Simulation summary

At the r2SCAN meta-GGA level, chalcopyrite ZnSiAs2 shows a high-frequency dielectric constant ε∞ (r2SCAN) of 10.97. As measured, it has an electronic permittivity of 10.475 (along c). According to r2SCAN meta-GGA, ordered CdTe0.8Se0.2 (I-4) has a high-frequency dielectric constant ε∞ (r2SCAN) of 7.33. According to r2SCAN meta-GGA, Be4CdTe5 (I-4) has a high-frequency dielectric constant ε∞ (r2SCAN) of 7.13. At the r2SCAN meta-GGA level, SiSeS (P21/c) shows a high-frequency dielectric constant ε∞ (r2SCAN) of 4.85. At the r2SCAN meta-GGA level, SiAs4Se8 (F-43m) shows a high-frequency dielectric constant ε∞ (r2SCAN) of 13.03. At the r2SCAN meta-GGA level, rhombohedral NbNaO3 (R3c) shows a high-frequency dielectric constant ε∞ (r2SCAN) of 4.78. At the r2SCAN meta-GGA level, Na4AgCl5 (I4/m) shows a high-frequency dielectric constant ε∞ (r2SCAN) of 2.78. According to r2SCAN meta-GGA, Zn2MgSe3 (Cc) has a high-frequency dielectric constant ε∞ (r2SCAN) of 5.56. At the r2SCAN meta-GGA level, In2CaP2 (P6_3/mmc) shows a high-frequency dielectric constant ε∞ (r2SCAN) of 10.13. At the r2SCAN meta-GGA level, BiCaO3 (R3) shows a high-frequency dielectric constant ε∞ (r2SCAN) of 4.70. According to r2SCAN meta-GGA, Al6Ca4O13 (I-43m) has a high-frequency dielectric constant ε∞ (r2SCAN) of 2.60. According to r2SCAN meta-GGA, Cu3VSe4 (P-43m) has a high-frequency dielectric constant ε∞ (r2SCAN) of 7.74.